First-principles data

1. Ag2PdS2 (Cmc21): HSEsol average electron effective mass 0.27 m_e